[optB88-vdW//r²SCAN+rVV10] methylated amorphous SiO2 (a model of SiOCH), with 2.8 Si-CH3 and 1.4 OH per nm², reaction O-H* + Ru(dmpd)2 → O-Ru(dmpd)* + Hdmpd (Ru(dmpd)2 = bis(2,4-dimethylpentadienyl)ruthenium) at a full inhibitor layer of acetic acid (bound by AcOH + OH* → C2H3O2* + H2O; 0.7 per nm²), 1.45 nm² cell (remark: not checked against measurements; one patch of a glass that a learned potential made; the slab may have a lower form): adsorbed-product state energy with respect to the isolated reactants = 1.34 eV, ΔE, separated reactants → separated products = 1.40 eV
[binary-encounter-Bethe (BEB) theory on Hartree-Fock orbitals with an ωB97M-V threshold] gaseous Me2SO2, name: dimethyl sulfone (remark: not checked against measurements): electron ionization (EI) cross-section peak energy = 88 eV
[scalar-relativistic PBE0] nickel–platinum neutral-atom pair in isolation, lowest-energy state found, zero impact parameter, as a function of c.m. collision energy (remark: not checked against measurements; lacks spin-orbit coupling, which matters here): turning-point distance for a collision energy of 1 eV = 1.745 Å, turning-point distance for a collision energy of 3 eV = 1.674 Å, turning-point distance for a collision energy of 10 eV = 1.528 Å, turning-point distance for a collision energy of 30 eV = 1.332 Å, turning-point distance for a collision energy of 100 eV = 1.088 Å
[HSE06] cation-codoped polar orthorhombic ZrO2 containing Al (3.12% of cation sites) and Ta (3.12% of cation sites), fully relaxed Zr30AlTaO64 supercell, one special quasi-random structure (remark: not checked against measurements): a-axis length = 5.271 Å, lattice constant b = 5.039 Å, c-axis length = 5.069 Å
[HSE06 (partly with r²SCAN force constants) + T-matrix and Boltzmann transport] BN in F-43m, Cl on N's site, charge +2, no free-carrier scattering (remark: the same calculation in r2SCAN missed its lab check on dopants that give free carriers; the defect's scattering is probably a little low; from a small supercell, whose images affect the defect strongly): critical defect concentration for a 10% drop in κL at 300 K = 6.3e+18 cm⁻³, critical defect concentration for a 50% drop in κL at 300 K = 1.2e+20 cm⁻³
[B2GP-PLYP-D3(BJ)//ωB97X-D3(BJ)] electron-induced dipolar dissociation of gaseous SbF2Cl into Cl⁻ and SbF2⁺ (remark: not checked against measurements): 0 K thermochemical threshold energy = 8.68 eV
[TASK] N vacancy near the heterointerface of Al0.25Ga0.75N grown pseudomorphically on GaN(0001), in GaN, 1.6 Å from interface 1 (GaN (0001), Ga face, against Al0.25Ga0.75N), 4 Ga neighbours (remark: one site in one model; one charge is only metastable; the same calculation in HSE06 missed its lab check): Fermi level position above the GaN VBM where the stable charge state changes between +3 and +1 = -0.05 eV, Fermi level position above the GaN VBM where the stable charge state changes between +2 and +1 = -0.13 eV
[rev-vdW-DF2//r²SCAN+rVV10] bare (110) face of molybdenum, reaction [C6H5N]H* + MoCl5 → [C6H5N]MoCl4* + HCl at a full inhibitor layer of aniline (bound by aniline → C6H6N* + ½ H2; 2.6 per nm²), A = 1.54 nm² per cell (remark: not checked against measurements; the adsorbed precursor is ionized, so this holds only at about one per cell): activation barrier from the adsorbed state = 1.50 eV
[transition-state theory on rev-vdW-DF2//r²SCAN+rVV10] bare Rh(111), etch step CHF3(g) → CHF2 (on 1 Rh) + F (on 1 Rh) (CHF3 breaking its C-F bond), 0.99 nm² cell (remark: not checked against measurements; a lower path may exist; its electronic state is in doubt; r2SCAN+rVV10's magnetism here may be an artefact): log10 of the reaction rate per free site (s⁻¹) from the gas at 1 Torr and 25 °C = -24.7, log10 of the reaction rate per free site (s⁻¹) from the gas at 1 Torr and 250 °C = -12.6, log10 of the reaction rate per free site (s⁻¹) from the gas at 1 Torr and 600 °C = -5.8, log10 k_ads→TS (s⁻¹) at 25 °C, adsorbed state as reactant = -16.7, log10 k_ads→TS (s⁻¹) at 250 °C, adsorbed state as reactant = -3.9
[ωB97M-V//ωB97X-D3(BJ)] gas-phase dissociation AsCl2(NHtBu) → AsCl2 + NHtBu (remark: not checked against measurements): D_0 = 2.82 eV
[transition-state theory on optB88-vdW//r²SCAN+rVV10] Cu2O(100) with 5.6 bridging OH per 100 Å² (model for the native oxide on copper), reaction O-H* + Hf(MeCp)2Me(OMe) → O-Hf(MeCp)2Me* + MeOH (Hf(MeCp)2Me(OMe) = methoxo(methyl)bis(methylcyclopentadienyl)hafnium), A = 1.43 nm², P = 10 Pa (remark: r2SCAN+rVV10 missed its lab check on sticking probabilities): Arrhenius activation energy Ea with the adsorbed state as initial state, T = 250 °C = 0.61 eV, log10 of the first-order rate constant for reaction of the adsorbed species, in s⁻¹, at 250 °C = 5.4, log10 of the backward rate constant (s⁻¹) at 250 °C = 10.6, base-10 logarithm of the reactive sticking coefficient, 250 °C = -3.2
[r²SCAN] Mo atom dissolved interstitially in amorphous SiO2, averaged over cells with only the lowest-energy site of each counted (remark: not checked against measurements; a learned potential made the glass): ε(+3/+2) − Ev = 0.10 eV, ε(+2/+1) − Ev = 2.29 eV, ε(+1/0) − Ev = 3.59 eV
[PBE0-D3(BJ)//ωB97X-D3(BJ)] gas-phase dissociative ionization e⁻ + RhCp(CO) → Rh(CO)⁺ + Cp + 2 e⁻ (remark: not checked against measurements; a ground state's spin is unsure): 0 K thermochemical threshold energy = 10.70 eV
[r²SCAN+rVV10] wurtzite AlN doped with B (16.7% of all cation sites), with the dopants restricted to alternating c-planes, variable-cell relaxation to zero stress, Al40B8N48 supercell (remark: not checked against measurements): a-axis length = 3.042 Å, c-axis length = 4.830 Å
[r²SCAN+rVV10//rev-vdW-DF2] the reaction CH3C* → CH2C* + H* on Si-terminated NiSi2(111) (remark: the same calculation in rev-vdW-DF2 missed its lab check): Ea from the adsorbed reactant = 0.96 eV
[transition-state theory on r²SCAN+rVV10] clean C54-TiSi2(001), reaction MoO2Cl2 → MoO2Cl* + Cl* at a full inhibitor layer of ethanol (bound by EtOH → C2H5O* + H*; 5.1 per nm²), less one molecule per cell,, A = 1.57 nm², P = 10 Pa (remark: not checked against measurements; an unconfirmed saddle; other bonds change too; the inhibitors move aside, over an unknown barrier; the product can fall back, so it assumes a further step that takes 1 s; the slab has a lower form; with estimated vibrations): log10 of the net turnover frequency in s⁻¹ at 250 °C, neglecting competing reactions = 4.2, log10 of the net turnover frequency in s⁻¹ at 400 °C, neglecting competing reactions = 3.6, log10 of the net turnover frequency in s⁻¹ at 550 °C, neglecting competing reactions = 0.6
[PBEsol] Si in Fd-3m, ordered alloy with Zn on 1 of 16 Si sites, neutral Si15Zn cell of symmetry F-43m, in tension along [111], other stresses relaxed (remark: not checked against measurements; earlier instabilities weren't tested): ideal tensile strength σ_ideal at the first Cauchy stress maximum = 18.8 GPa, engineering tensile strain at peak stress = 20 %, Δσ_ideal/σ_ideal(pure host) = -7.2 %
[DD-PBE0] interstitial O in amorphous InGaZnO4 of low density (5.24 g/cm³), at a site where it rests at charge 0 as a peroxide ion, with O bonded to In at 2.14 Å, In at 2.15 Å, and O bonded to Zn at 2.04 Å, In at 2.28 Å, Fermi level at the conduction band minimum, against ½O2 (remark: a learned potential made the glass; not checked against measurements, and a related check on crystals missed; one site in one model): formation energy in charge state 0 = 0.97 eV
[HSE06-D3(BJ)//r²SCAN+rVV10 with a ωB97M-V cluster correction] H/Si(001)-(2×1), reaction Cl(g) + H* → HCl(g) (abstraction by a radical) at a surface Ge atom next to Si, A = 2.36 nm² per surface cell (remark: r2SCAN+rVV10 missed its lab check on barriers; no saddle was found): energetic span δE, max(Ej − Ei) with state j after state i, desorption included = 0.19 eV
[r²SCAN] a-Ga2O3, Ga atom (bonded to 5 O; 3.35 Å from the defect) at interstitial H (charge +1; as a hydroxyl; nearest metals Ga at 2.4 Å, Ga at 2.6 Å, Ga at 2.6 Å, Ga at 3.1 Å and Ga at 3.4 Å) (remark: such values missed their lab check; a learned potential made the glass; includes a lasting rearrangement of the glass): ⁷¹Ga quadrupolar coupling constant C_Q = -7.1 MHz, η (EFG) = 0.44
[a collision-limit estimate on r²SCAN-D4//PBE0-D3(BJ)] gas-phase reaction GaH2Br → GaH2 + Br (remark: not checked against measurements): log10 of an upper bound on the high-pressure rate constant in s⁻¹ at 200 °C = -26.3, log10 of an upper bound on the high-pressure rate constant in s⁻¹ at 300 °C = -18.9, log10 of an upper bound on the high-pressure rate constant in s⁻¹ at 400 °C = -13.7
[PBEsol on r²SCAN+rVV10 geometries] shorted capacitor of monoclinic (P21/c) Hf0.5Zr0.5O2 (001) between Si-ended CoSi2(001) electrodes, 8 cation planes thick, ordered alloy, clamped to the polar phase's lattice, twofold axis a along the polar phase's long axis, fluorite-type CoSi2 strained to fit the film, abrupt single-domain model (remark: the same calculation in HSE06 missed its lab check; the electrode is strained by up to 5.1%): electron barrier height averaged over both interfaces = 0.56 eV, EF − E_VBM (mean of both interfaces) = 3.24 eV
[r²SCAN] SiGe (F-43m) with N on 3.7% of the Ge sites (8.7×10²⁰ cm⁻³), ordered alloy, periodic array of neutral dopants, at the undoped r2SCAN lattice, site symmetry 3m, no spin-orbit coupling (remark: not checked against measurements; another form is close in energy, and other methods may prefer it): shift of the valence band maximum on doping, referenced to the host atomic cores = -0.057 eV, spectral weight PKm(k) of the valence band edge state = 85 %, N-projected weight of the valence-band edge = 1.4 %, valence band edge spin splitting (minority minus majority) = 0.011 eV, doping-induced conduction band edge shift (aligned at the host cores) = -0.073 eV, spectral weight retained by the conduction band edge = 53 %
[PBEsol + Boltzmann transport with a constant mean free path] YNi4B in P6/mmm, no. 191, at the r2SCAN equilibrium geometry (remark: the same calculation in r2SCAN missed its lab check; so anisotropic that a polycrystal's value can lie far from the mean): apparent carrier density 1/(e·abs(⟨RH⟩)) at 295 K = 13.8 ×10²² cm⁻³, μH(295 K) per nm of mean free path = 0.287 cm2/V·s
[LDA on PBEsol geometries] Al3Sc in Pm-3m, no. 221, anti-site disordering, chemical long-range order 0.00 on a scale from 0 for random to 1 for ordered (remark: the lattice partly rebuilt itself on relaxing; a cell changed shape, which a film might not allow): N(EF) = 0.57 states/(eV atom), excess energy per atom over the defect-free crystal = 0.272 eV atom⁻¹
[HSE06-D3//r²SCAN+rVV10] H2S adsorbed on bare hexagonal La2O3(0001), coverage 0.83 per nm², reacted: split into SH (on La) and H (on O), 1 S-H bond opened (remark: not checked against measurements; other products may be lower): energy change on reactive adsorption of the gas-phase molecule (negative if exothermic) = -1.52 eV
[PBEsol ΔSCF on r²SCAN+rVV10 geometries] adsorbate-free Ru (0001) facet, C atom (bonded to H, N and 2 C; C-N 1.44 Å, C-C 1.52 Å) of intact adsorbed SiH3(NiPr2), θ = 0.99 nm⁻² (remark: its lab check passed, but had no case like this; at best metastable, as a reacted form is lower): C 1s core-level binding energy (CLBE, Fermi-level reference, aligned to one measured peak) = 285.31 eV
[rev-vdW-DF2] splitting of adsorbed cyclo[CH(SiH)CHCHCHCH] into surface-bound cyclopentadienyl and SiH on the silicon-terminated (210) face of TiSi (lattice constants b < c < a) (remark: not checked against measurements): surface reaction energy ΔE, each adsorbate in its own cell = -0.37 eV
[B2GP-PLYP-D3(BJ)//ωB97X-D3(BJ)] electron-induced dipolar dissociation (DD) of an isolated OsH molecule into Os⁺ and H⁻ (remark: not checked against measurements): 0 K thermochemical threshold energy = 10.40 eV
[PW6B95-D3(BJ)//ωB97X-D3(BJ)] gaseous IrF5 (remark: a ground state's spin is unsure; strong spin-orbit coupling is left out): energy of the quintet relative to the triplet = 26.9 kJ/mol
[PBE0-D3(BJ)//ωB97X-D3(BJ)] Si(CH3)3(OCH3)···Si(OH)(NH2)3 pre-reactive complex leading to Si(CH3)3(OSi(NH2)3) + CH3OH in the gas phase, singlet; second reactant: a molecular model of a silanol on nitride; surface modeled: silicon nitride (remark: not checked against measurements): relative enthalpy at 298 K (vs. separated reactants) = -31.0 kJ mol⁻¹
[optB88-vdW//rev-vdW-DF2] decomposition of adsorbed cyclo[CH2CH2CH2CH2CH2CH] to adsorbed cyclo[CH2CH2CH2CH2CHCH] and adsorbed H on Si-terminated tetragonal MoSi2(112) (remark: not checked against measurements): surface reaction energy ΔE, each adsorbate in its own cell = 0.32 eV